Simulation summary

crystal  space group  theory  shear modulus [GPa]  Young's modulus [GPa]
LiTi$_{4}$N$_{5}$  I4/m, #87  PBEsol  200  479
Nb$_{2}$N (diniobium nitride)  I4$_{1}$/amd, #141  PBEsol  115  298
RbAg$_{2}$  P6/mmm, #191  r²SCAN+rVV10  10  27
ScTiCuAl$_{4}$Si  Pmm2, #25  r2SCAN  77.3  188
TlBi  P2$_{1}$/m, #11  r²SCAN+rVV10  9  25
SiC$_{2}$ (silicon dicarbide)  R-3m, #166  r2SCAN  25  66
Zr$_{3}$Te$_{2}$I$_{6}$  P-3m1, #164  r²SCAN+rVV10  14  36
PdMoO$_{4}$  Cmmm, #65  r²SCAN+U  84  223